First-principles data

Q: What does DSH give for K5CoSeO2 (space group P4/mmm) (remark: doubtful)?
A: The computed max. energy gap near EF is 1.641 eV.

Q: What does DFT (LDA) give for Se substituting for S (Se_S) in a sheet of NbS2 (niobium disulfide) (1 in 24) (remark: doubtful: it includes the strain energy of another functional's geometry)?
A: The substitution energy is 0.94 eV.